compound	space group	case	theory	remark	⁹¹Zr anisotropic hyperfine coupling constant b (A∥ = a + 2b) [MHz]
monoclinic zirconia	-	C<sub>O</sub>-C<sub>O</sub> complex, charge +1, spin 1/2, on the O site with 3 Zr at a mean 2.09 Å and the O site with 3 Zr at a mean 2.09 Å, about C1 symmetry, nucleus: Zr with 6 O at 2.04 to 2.29 Å and 1 C at 2.36 Å, 3.27 Å from the atom with the most spin	HSE	hardly checked against measurements for such a metal; the orbital term is left out, and may be large; the isotropic part lacks core polarization	-4.57
HfZrO4	Pc	C on O's site next to Si on Hf's site, polar orthorhombic phase, Hf and Zr in alternate (001) planes, charge +1, spin 1/2, on the O site with 2 Hf and 1 Zr at a mean 2.11 Å, about C1 symmetry, nucleus: Zr with 7 O at 2.09 to 2.26 Å, 3.12 Å from the atom with the most spin	HSE	the isotropic part lacks core polarization	-1.71